Calculated properties

Crystal  Space group  Method  DOS within ~0.2 eV of EF [states/eV per atom]
monoclinic CuAg7  C2/m  vdW-DF3-opt2  0.255